A neutral niobium-site vacancy in C6 Nb1 Si3 Ti2 (P3m1, No. 156) (pure-element reservoirs, 48-atom supercell) was studied in r2SCAN, where its formation energy equals 3.8 eV.

Within rev-vdW-DF2, Cu1 Ga1 N1 Sr1 (P4/nmm, No. 129) (remark: doubtful) is found to have a density of states within about 0.2 eV of the Fermi level of 0.273 states/eV per atom.

Within r2SCAN, Cu8 Rh2 Ta1 Ti1 (P-4m2, No. 115) is found to have a density of states within about 0.4 eV of the Fermi level of 0.512 states/eV per atom and an energy of mixing from TaRhCu4 and TiRhCu4 in the F-43m structure of -2.964 meV/atom.

The (110) surface plane of Mn1 V4 W3 (P4/mmm, No. 123) (film thickness 10.6 Å) was studied in PBEsol, where its surface energy equals 3.2 J/m2.